Calculated properties

- isolated Ru atom on F–Si(111) with one F bonded to every outermost Si atom: r2SCAN+rVV10 (remark: it lies within the top layers, so is no ordinary adatom; may depend on the cell and k-mesh; an idealized termination) d_min(adatom–Si) at the lowest-energy adsorption site 2.34 Å, Δz from the clean surface's topmost atom, at the most stable binding site -1.44 Å, Bader charge at the preferred adsorption site -0.84 e, magnitude of the adatom's Hirshfeld magnetic moment (spin only) at the lowest-energy site 0.12 μB
- m-ZrO₂(1̄11) hydroxylated with 4.5 bridging OH nm⁻², bis(ethylcyclopentadienyl)ruthenium adsorbed on a full inhibitor layer of butanal (bound by butanal + H* → C4H9O*; 3.0 per nm²), in-plane cell area 1.33 nm²: transition-state theory on r2SCAN+rVV10 (remark: not checked against measurements; with estimated vibrations) Arrhenius E_a for molecular desorption at 250 °C 0.61 eV, log10 of the desorption prefactor of the molecularly adsorbed species in s⁻¹ at 250 °C 18.2, log10 of the molecular desorption rate constant in s⁻¹ at 150 °C 11.0, log10 of the molecular desorption rate constant in s⁻¹ at 250 °C 12.4
- wurtzite GaN with 16.7% Gd on the cation sublattice, (0001) film, biaxial strain ε = 0%, one quasi-random cation arrangement in a Ga₄₀Gd₈N₄₈ cell: LDA (remark: not checked against measurements) k_t² 4.7 %
- tetragonal V₈N (space group No. 136), r2SCAN-relaxed structure: LAK + Boltzmann transport with a constant relaxation time (remark: the same calculation in r2SCAN missed its lab check on Hall coefficients for a constant mean free path; so anisotropic that a polycrystal's value can lie far from the mean) ordinary R_H (B ∥ a, B → 0, 295 K) 0.550 ×10⁻¹⁰ m³/C, weak-field ordinary Hall constant at 295 K for a c-axis field (positive if hole-like) 2.87 ×10⁻¹⁰ m³/C, 295 K ordinary Hall coeff. (low field, avg. over directions, − for electrons, + for holes) 1.32 ×10⁻¹⁰ m³/C
- monoclinic indium gallium zinc oxide (space group No. 10), tungsten incorporated on the gallium sublattice, ordered cations, spin moment of 0 μB in the +3 charge state and 1 μB in the +2 charge state: HSE06 (2+/3+) thermodynamic transition level above the valence band edge 2.24 eV, (2+/3+) thermodynamic transition level below the conduction band edge 0.78 eV
- bare Cu(111), reaction Ru(tmm)(CO)3 → Ru(tmm)(CO)2* + CO* (Ru(tmm)(CO)3 = tricarbonyl(trimethylenemethane)ruthenium) at a full inhibitor layer of pivalic acid (bound by tBuCOOH → C5H9O2* + ½ H2; 3.4 per nm²), 1.48 nm² cell: optB88-vdW//r2SCAN+rVV10 (remark: not checked against measurements; the inhibitors move aside, over an unknown barrier) ΔE_rxn (separated reactants → adsorbed products) 1.14 eV
- substitutional Br on the N site (Br_N) in freestanding monolayer h-BN: rev-vdW-DF2 (remark: a further charge may be stable) equilibrium charge state at midgap 0.00 e
- reaction of adsorbed AlCl with adsorbed H to form adsorbed Al and adsorbed HCl on Ru(0001): optB88-vdW//rev-vdW-DF2 (remark: this method puts whole depositions too far uphill) ΔE_rxn (species adsorbed separately) 2.11 eV
- 6.7 Cl atoms per nm² between two CsCl-type RuSi(110) crystals, from bottom to top, no twist between close-packed directions: r2SCAN (remark: an idealized interface) mean Bader partial charge of Cl in the interlayer -0.58 e, shortest chlorine-silicon distance 2.32 Å, shortest chlorine-ruthenium distance 2.41 Å
- single substitutional S impurity in the surface plane of Al(111), S moves off-site on relaxation: RPBE on rescaled rev-vdW-DF2 geometries (remark: the same calculation in rev-vdW-DF2 missed its lab check on pure metals; metastable, as the impurity lies lower away from the site) S_Al defect formation energy with chemical potentials from gas-phase H₂S minus H₂ for S and the elemental solid for Al -0.63 eV, segregation energy ΔE_seg referenced to a like site 4.7 Å beneath the surface (negative values favour this site) -1.49 eV
- the reaction Co(CH3N(CH2)CH2CH2N(CH3)CH3)Cl2* → CoCl2* + CH3N(CH2)CH2CH2N(CH3)CH3* on Al/Co-terminated CoAl(110): RPBE//rev-vdW-DF2 (remark: this method puts whole depositions too far uphill) ΔE_rxn (species adsorbed separately) 0.11 eV
- Pca2_1 Hf₀.₅Zr₀.₅O₂ (011) slab in vacuum (8 cation layers), 1 O removed per 37 Å² on each side and 2 F added for each one removed, polar axis along [001], Hf and Zr on alternating planes, faces identified by the as-cut polarization: one-shot HSE06 on r2SCAN+rVV10 orbitals and geometries (remark: not checked against measurements; the film left that phase as it relaxed, and what it became depends on the search; rough, as the bare film leaves this phase) energy of the exchange reaction between the bare film and HF, evolving H₂O, per O replaced by 2 F (negative if exothermic) -2.080 eV
- amorphous 3:1:1 indium-gallium-zinc oxide, O atom (bonded to 2 In, 1 Ga and 1 Zn; 3.09 Å from the defect) at an O vacancy (charge +2; the missing O was bonded to 2 In and 2 Zn; nearest metals Zn at 2.2 Å, Zn at 2.7 Å, In at 2.9 Å, Ga at 3.1 Å and Ga at 3.1 Å): r2SCAN (remark: not checked against measurements; a learned potential made the glass; without the cell's charged background, about 0.2 eV higher per unit of positive charge; with the core hole its sign may differ) O 1s binding energy shift in the initial-state approximation, relative to the O mean in the pristine film 0.66 eV, initial-state contribution to the O 1s binding energy shift, referenced to the same atom with no defect present -0.01 eV
- the gas-phase reaction Ti(nBu)(NMe2)3 → TiH(NMe2)3 + C4H8, C4H8: 1-butene: transition-state theory on PBE0-D3(BJ)//ωB97M-V (remark: not checked against measurements) log10 of the high-pressure-limit rate constant in s⁻¹ at 200 °C -4.7, log10 of the high-pressure-limit rate constant in s⁻¹ at 300 °C -1.7, log10 of the high-pressure-limit rate constant in s⁻¹ at 400 °C 0.5
- aqueous half-reaction [Fe(CN)(H2O)5]²⁺ + e⁻ ⇌ [Fe(CN)(H2O)5]⁺, ligand, in any protonation state: cyanide: PBE0-D3(BJ)/SMD//B3LYP-D4 with no outer waters and a literature proton hydration energy (remark: the same calculation in ωB97M-V/SMD missed its lab check; the method's mean absolute error on like measurements is 0.38 V) E⁰ vs. standard hydrogen electrode 1.47 V
- amorphous Si3N4 with 4.3 NH2 and 4.3 NH per nm², reaction [C4H8O]* + Ru(chd)(CO)3 → [C4H8O]Ru(chd)(CO)2* + CO (Ru(chd)(CO)3 = tricarbonyl(1,3-cyclohexadiene)ruthenium) at a full inhibitor layer of butanal (bound by butanal → C4H8O*; 0.9 per nm²), 1.16 nm² cell, gas at 10 Pa: transition-state theory on r2SCAN+rVV10 (remark: not checked against measurements; a structure isn't fully relaxed; from a constrained structure, not a true saddle; its edge-sharing tetrahedra may be unusually reactive; one patch of a glass that a learned potential made; the final products' energy is unknown; the slab has a lower form; with estimated vibrations) log10 of the site-normalised net rate (s⁻¹) at 150 °C, parallel reactions not considered -40.9, log10 of the site-normalised net rate (s⁻¹) at 250 °C, parallel reactions not considered -33.3, log10 of the site-normalised net rate (s⁻¹) at 350 °C, parallel reactions not considered -28.1
- hydroxylated monoclinic HfO2(-111), with 2.3 terminal OH and 2.3 bridging OH per nm², reaction O-H* + O-MoO2Cl* → (O)2MoO2* + HCl (later ligand exchange; following O-H* + MoO2Cl2 → O-MoO2Cl* + HCl; the grafted Mo is bonded to two O of the surface), 1.31 nm² cell: r2SCAN+rVV10 (remark: not checked against measurements) energy of reaction to the separated products 1.95 eV, energy change of reaction to the separated products at the most favorable site identified 1.70 eV, ΔE_rxn (adsorbed products, before desorption) 2.92 eV
- Ti-doped polar orthorhombic ZrO₂ (Pca2₁) with Ti on 18.8% of cation sites, cell relaxed to zero stress, single Zr₂₆Ti₆O₆₄ SQS, all units switched together through Pbcm, oxygen penetrating the cation planes: LDA (remark: the same calculation in r2SCAN+rVV10 missed its lab check; real films switch at far lower fields) intrinsic switching field from the maximum slope of the energy path, forward 12.1 MV/cm, E_c (intrinsic, max. path slope, backward) 11.7 MV/cm
- CHCHCHCCCHO adsorbed on Mo(110): RPBE//rev-vdW-DF2 (remark: the same calculation in rev-vdW-DF2 missed its lab check) formation energy E_f with respect to gaseous CH₄, H₂O and H₂ 6.70 eV
- gas-phase dissociative ionization e⁻ + Al(nPr)Cl2 → AlCl2 + nPr⁺ (rearranged) + 2 e⁻: PBE0-D3(BJ)//ωB97X-D3(BJ) (remark: not checked against measurements) thermodynamic threshold (T = 0 K) 10.42 eV
- the gas-phase dissociation MgI(NH2)⁻ → Mg(NH2)⁻ + I: ωB97M-V//ωB97X-D3(BJ) (remark: not checked against measurements) dissociation energy at 0 K 3.11 eV
- aqueous cleavage of the Ge-Ge bond of GeH2(GeH3)-GeH3 (a cluster model of germanium) by HF with HCl, 3 further explicit waters, etchant at 1 mol/L, its parts already together, an alternative to the lowest path found, dissociative path: LC-ωPBE-D3(BJ)/SMD//B3LYP-D4 (remark: this method missed its lab check; rough, as a constrained structure stands in for a saddle; ωB97M-V's barriers for Ge and SiGe are far above those from measured etch rates) Gibbs free energy barrier at 25 °C (largest rise from the reactants or any preceding minimum) 179.9 kJ/mol
- NO on RhAl(110) with mixed Al/Rh termination, slab cell with a surface area of 1.01 nm²: rev-vdW-DF2 (remark: not checked against measurements; lies above a mixture of thinner and denser layers in rev-vdW-DF2) ΔE_ads per adsorbate (mean, 8.9 nm^-2, negative = exothermic) -1.48 eV, ΔE_ads per adsorbate (mean, 9.9 nm^-2, negative = exothermic) -1.46 eV
- single Hf adatom on a free-standing pristine 1T-HfSe₂ monolayer: rev-vdW-DF2 on r2SCAN+rVV10 geometries (remark: the same calculation in r2SCAN+rVV10 missed its lab check; may not be converged) binding energy at the most stable site, relative to the free atom (positive = bound) 4.68 eV, E_TS (through-sheet penetration, free atom = 0) -3.19 eV